First-principles data

According to vdW-DF3-opt2, Pb₃Sn₃Se₅S (Cm, no. 8) has an energy barrier for interlayer sliding of 2.07 meV/Å².